Calculated properties

LaFe4P12 (Im-3) | PBEsol | lattice constant a 7.763 Å; vs observed: a = 7.832 Å (filled skutterudite)
MoWTaP3 (Pm) | LDA | lattice constant a 3.226 Å | lattice constant b 3.204 Å | lattice constant c 8.558 Å | density 10.58 g/cm³ | mean distance to the nearest neighbour 2.452 Å | mean distance from P to its 6 nearest neighbours 2.459 Å
GeSiN2O (010) surface (Cm), 7.5 Å slab | HSE06 | calculated band gap 2.90 eV
CaMgO4 (P21/c), (001) surface, 10.3 Å film | r2SCAN | ionization energy 4.80 eV
Cd6S5Se (P3m1), neutral Se-on-S antisite (site 5 of 5), 36-atom cell | r2SCAN+D4 | calculated widest gap near the Fermi level 1.268 eV | calculated gap between filled and empty levels 1.268 eV
ZnMgHg2Cd6Te10 (Pm) | PBE | energy of mixing from Cd3HgZnTe5 and Cd3HgMgTe5 in the R3m structure -0.137 meV/atom
InAu3 (100) surface (I4/mmm), 4.1 Å slab | PET-OMAD-S (machine-learned potential) | surface energy 0.99 J/m2
Al2Li3 (10-11) surface (R-3m), 11.1 Å slab | optB88-vdW | work function 3.48 eV
SnSrSe2 (R-3m) | GLLB-SC | calculated smallest direct gap 2.065 eV
wollastonite (monocalcium silicate) (P-1), point defect B_Si (site 2 of 3), 1 out of 6 | PBEsol | lattice constant a 7.018 Å | lattice constant b 7.290 Å | lattice constant c 7.843 Å | mean distance from the doped site to its 4 nearest neighbours 1.473 Å | change in volume per atom -2.414 %
MgSbSe3 (R-3) | PET-MAD-S 1.6+D3(BJ) (machine-learned potential) | energy of formation -0.60 eV/atom
Na3AsS4 (sodium tetrathioarsenate) (P-421c) | PBE | energy of formation -0.77 eV/atom